Computed values

Compound & Symmetry & Case & Theory & Result \\
\hline
LaMnTiGe2 & I-4m2, tetragonal & - & MACE-MPA-0 (machine-learned potential) & compression modulus 85 GPa \\
HfTi3CN2 & P1, triclinic & -2.4% uniaxial strain along [100] & MACE-MPA-0 (machine-learned potential) & mean atomic volume 11.7 Å^3/atom \\
WMnFeGa & P-43m & - & N12 & heat of formation -0.23 eV atom⁻¹ \\
CrBi4Te7 & C2/m & +0.8% biaxial strain in the (010) plane & HSE06 hybrid DFT & largest on-site spin moment 3.773 Bohr magnetons \\
Hf5N4 & I4/m, tetragonal & -3.6% biaxial strain in the (110) plane, other dimensions held & r2SCAN meta-GGA & E_strained − E_unstrained 68.24 meV per atom; avg. in-plane stress (+ = tension) -25.74 GPa \\
Sc5SiSe4S & C2/m, monoclinic & -3% biaxial strain in the (001) plane & r2SCAN meta-GGA & mean atomic volume 20.7 Å^3/atom \\
MgHg3Se4 & C2/m & - & DFT (PBEsol) & heat of formation -0.36 eV atom⁻¹ \\
BaSrGa4O8 & P1 & on the lattice of BaSrAl4O8 & r2SCAN meta-GGA & electron effective mass 0.37 mₑ \\